Computed values

We ran PET-OMat-S (machine-learned potential) on Ta3W2Ru (space group P4/mmm) and found that its ΔHf is -0.22 eV/atom.